Computed values

Compound & Symmetry & System & Theory & Result \\
\hline
Ir-Pt-Be compound Ir$_{5}$PtBe$_{4}$ & P4/mmm, tetragonal & - & time-dependent r2SCAN & main peak of electron energy loss by TDDFT 29.2 eV \\
V5Al2H3 & R-3m & - & DFT-r2SCAN & formation energy -0.22 eV/atom \\
TiTc3 & P4/mmm & - & DFT-r2SCAN & density 9.78 g/cm³; cohesive energy 6.14 eV/atom; states at Fermi level 0.677 per eV per atom \\
ZrSnF6 & Fm-3m & - & the Bethe-Salpeter equation (on r2SCAN's bands) & binding energy of the lowest singlet exciton by the Bethe-Salpeter equation 1.294 eV; height of the first bright exciton above the lowest singlet 0.000 meV; total oscillator strength of the first bright exciton 3.31 per nm³; best-polarised oscillator strength of the first bright exciton 3.3 per nm³; height of the lowest singlet exciton above the lowest triplet 1223.6 meV \\
sodium gallium sulfide (NaGaS$_{2}$) & I4/mcm, tetragonal & - & DFT-r2SCAN & theoretical band gap 3.09 eV \\
lutetium cobalt carbide (LuCoC) & P4$_{2}$/mmc, tetragonal & - & DFT-r2SCAN & largest atomic moment 1.26 μB; size of the spin polarisation at Fermi level 0.0 % \\
cesium magnesium fluoride (Cs$_{2}$MgF$_{4}$) & I4/mmm, tetragonal & temperature: 300 & Boltzmann equation in PET-MAD, on a structure that the potential relaxed and DFT didn't & share of the lattice thermal conductivity that is tunnelling between modes at 300 K by the Boltzmann equation in a learned potential 9 %; share of the heat-carrying phonons' scattering that is by four-phonon collisions at 300 K by the Boltzmann equation in a learned potential 10 %; free path beyond which half of the heat is carried at 300 K by the Boltzmann equation in a learned potential 12.4 nm \\
ZnH$_{4}$P$_{2}$O$_{4}$ & Pmma, orthorhombic & - & HSE06, on the structure from r2SCAN, of the electrons alone, at long wavelengths & birefringence in HSE06 0.003; refractive index in HSE06 1.591 \\